DFT results

compound; space group; case; theory; remark; result
cubic CuIrBa2O6; Fm-3m, No. 225; Ni-on-Cu substitution, substitution level 1/4; PBEsol; doubtful; "density of electronic states g(E) within roughly 0.4 eV on either side of the Fermi level 0.577 states/eV per atom; degree of spin polarisation around EF -3.81 %; total magnetization of the cell 9.347 μ_B; largest atomic spin magnetic moment 1.667 μ_B"
tetragonal GaAu2LaSi; P4/nmm, No. 129; -; PBEsol; -; density of electronic states g(E) within roughly 0.4 eV on either side of the Fermi level 0.370 states/eV per atom
monoclinic Au4Pd3TiSc; Cm, No. 8; -; PBEsol; -; "density of electronic states g(E) within roughly 0.4 eV on either side of the Fermi level 0.494 states/eV per atom; energy relative to the composition-weighted average of Sc2Pd3Au4 and Ti2Pd3Au4 in their C2/m forms 1.971 meV/atom"
Ca2Pt4Al3Si; P-4m2; -; PBEsol; -; density of electronic states g(E) within roughly 0.4 eV on either side of the Fermi level 0.467 states/eV per atom
tetragonal Sc2Ba3O7; I4/mmm, No. 139; neutral O-site vacancy (site 3 of 3), cell size N_atoms = 24; SCAN+rVV10; -; density of electronic states g(E) within roughly 0.4 eV on either side of the Fermi level 0.707 states/eV per atom
monoclinic Sn5Au3Ni3La3Sb; P2, No. 3; distant dopant pair; r2SCAN; -; density of electronic states g(E) within roughly 0.4 eV on either side of the Fermi level 0.398 states/eV per atom
cubic Co7Hf4Ge6; Im-3m, No. 229; La-on-Hf substitution, substitution level 1/8; HSE06; -; density of electronic states g(E) within roughly 0.4 eV on either side of the Fermi level 0.366 states/eV per atom
rhombohedral Sc2PBi; R3m, No. 160; neutral Bi self-interstitial, cell size N_atoms = 28; HSE06; -; density of electronic states g(E) within roughly 0.4 eV on either side of the Fermi level 0.384 states/eV per atom